Compound, Space group, Theory, Result
C₈H₆AgNO₂, P2₁/c, r2SCAN+rVV10, main component V_zz of the EFG tensor at Ag -22.1 ×10²¹ V/m²; asymmetry parameter η of the Ag EFG tensor 0.11; main component V_zz of the EFG tensor at N -5.55 ×10²¹ V/m²; asymmetry parameter η of the N EFG tensor 0.09; size of the N NMR quadrupolar coupling C_Q 2.74 MHz; highest nuclear quadrupole resonance frequency of nitrogen 2.12 MHz
Sc4PdAg, F-43m, r²SCAN, main component V_zz of the EFG tensor at Pd 9.27 ×10²¹ V/m²; asymmetry parameter η of the Pd EFG tensor 0.00; size of the Pd NMR quadrupolar coupling C_Q 148 MHz; highest nuclear quadrupole resonance frequency of palladium 44.4 MHz; main component V_zz of the EFG tensor at Ag -0.75 ×10²¹ V/m²; asymmetry parameter η of the Ag EFG tensor 0.00